Computed values

| Crystal | Case | Method | Result |
|---|---|---|---|
| [WO$_{2}$(C$_{6}$H$_{4}$O$_{2}$)$_{2}$]²⁻ dissolved in water | distorted octahedral, singlet, ligand bound by 4 phenolic O; ligand, in any protonation state: catecholate | ωB97M-V/SMD//B3LYP-D4 with no outer waters | IAO-derived charge on the tungsten atom 2.02 e; mean intrinsic atomic orbital charge per catecholate ligand -1.20 e; average oxo ligand charge (IAO) -0.81 e |
| WF$_{4}$(OH)(H$_{2}$O)⁻ (aq) | S = 1 state in an octahedral environment | ωB97M-V/SMD//B3LYP-D4 with no outer waters | IAO-derived charge on the tungsten atom 1.88 e; mean IAO partial charge on the F ligands -0.64 e; OH ligand charge (IAO) -0.49 e; aqua ligand charge (IAO) 0.19 e; maximum hydrogen IAO charge 0.444 e; atomic spin population of tungsten 1.80 |